Computed values

Compound  Symmetry  Case  Method  Remark  Result
Ti5Si3  P63/mcm  Hf on Si's site, rich limits set by the pure elements or spontaneous vacancies, ignoring other compounds  RPBE on r²SCAN geometries  not checked against measurements  heat of solution of bulk hafnium at the Ti-rich limit 1.92 eV; heat of solution of bulk hafnium at the Si-rich limit 3.92 eV
Ta₅N₆  P6₃/mcm  Moᵢ defect  PBEsol on r²SCAN geometries  not checked against measurements  Mo defect formation energy (reference: elemental bulk Mo) 2.45 eV
Ta₂AlC  P6₃/mmc  Bᵢ defect, most stable site, B takes a site of C and pushes that atom out, B next to 6 Ta, host C displaced off the lattice sites, B taken from α-rhombohedral B  r2SCAN  not checked against measurements; the lowest interstitial has a host atom off its site, which may take a high barrier to reach; in the undisturbed crystal it would dissolve less, bind to vacancies more strongly and perhaps move faster  solution energy E_sol excluding zero-point energy 0.93 eV
Ta₄N₅  I4/m  Na_{Ta} defect  r2SCAN  not checked against measurements  solution energy of Na relative to bulk Na and bulk Ta 1.46 eV
TaN  P6̄m2  Br bound to the N vacancy, 6 Ta and 8 N around Br, counting N vacancy formation relative to pure N, Br supplied by HBr with loss of H₂  r²SCAN+rVV10 on rescaled r²SCAN geometries  not checked against measurements  solution energy E_sol excluding zero-point energy 8.88 eV; energy of solution corrected for zero-point vibrations using r2SCAN frequencies 8.91 eV
Ti2CN  I41/amd  B trapped at a vacancy of N, B next to 6 Ti, one C atom moved from its own site to a site of N, including the vacancy's formation, B taken from α-rhombohedral B, removed N referred to the pure element  r²SCAN+rVV10 on rescaled r²SCAN geometries  not checked against measurements  solution energy E_sol excluding zero-point energy 3.06 eV
NbC  Fm3̄m  Ni_{C} defect  RPBE on r²SCAN geometries  not checked against measurements; the ideal crystal is unstable in this method  defect formation energy of dissolved Ni, carbon chemical potential from diamond, Ni from its bulk 1.83 eV
Ni₂Si  Pnma  Ga_{Si} defect, chemical potentials bounded by the elemental phases or spontaneous vacancy formation, competing compounds not considered  PBEsol on r²SCAN geometries  not checked against measurements  heat of solution of bulk gallium at the Ni-rich limit -1.28 eV; heat of solution of bulk gallium at the Si-rich limit 0.59 eV